Computed values

MgLaCu2, (10-10) surface slab, about 8 Å thick by PBEsol+SOC → electron work function 3.12 eV
monoclinic PbSn5Se6(010) surface (C2/m, #12), 6.3 Å film by DFT (PBEsol) → surface energy 0.57 J m⁻²
monoclinic ScBi2Se3SCl (Cm, #8) by rMS-RPBEl → theoretical E_g 1.47 eV
monoclinic Au8InSn2(001) surface (C2/m, #12), 6.4 Å film by vdW-DF → electron work function 4.44 eV